compound; space group; method; mean surface energy of the equilibrium morphology [J/m2]; fraction of the Wulff shape covered by the predominant {hkl} family [%]; degree of flatness of the equilibrium particle shape; elongation of the equilibrium crystal shape; sphericity of the Wulff shape; 5 nm particle formation energy [eV per atom]
Br1 F1 Ga2 La5 Ni3 Si3; R3m, #160; r2SCAN+rVV10; 0.72; 61; 3.15; 1; 0.74; -1.049